Calculated properties

## monoclinic K₂LaBiTe₄ (potassium lanthanum bismuth telluride) [P2/m]
r2SCAN+rVV10 results
rms atomic displacement of potassium per Cartesian direction at 0 K: 0.065 angstrom
rms atomic displacement of lanthanum per Cartesian direction at 0 K: 0.040 angstrom
rms atomic displacement of bismuth per Cartesian direction at 0 K: 0.040 angstrom
rms atomic displacement of tellurium per Cartesian direction at 0 K: 0.042 angstrom

## orthorhombic La₂Cu₂O₅ (lanthanum copper oxide) [Pbam]
DFT (r2SCAN) results
rate of change of the top mode's frequency with pressure: 6.7 cm-1/GPa
Grüneisen parameter of the highest-frequency mode: 1.54
minimum mode Grüneisen parameter γ_min (ω ≥ 50 cm-1): 0.46
K_0: 135 GPa

## trigonal EuSnTeO₆ [P312], at 300 K
DFT (r2SCAN) results
intragranular κ_lat along the a axis (grain size 100 nm): 4.5 W/m-K
single-grain lattice thermal conductivity κ_l (b axis, 100 nm grain): 4.5 W/m-K
lattice thermal conductivity along the c axis within a single 100 nm grain: 2.6 W/m-K

## triclinic InVO(PO₄) [P1̄], at 600 K
r2SCAN+U results
100 × F_cubic/F_harmonic at classical thermal displacements: 20
percent 4-phonon contribution to τ⁻¹ of heat-carrying phonons: 13
percentage of lattice thermal conductivity from wave-like tunnelling: 19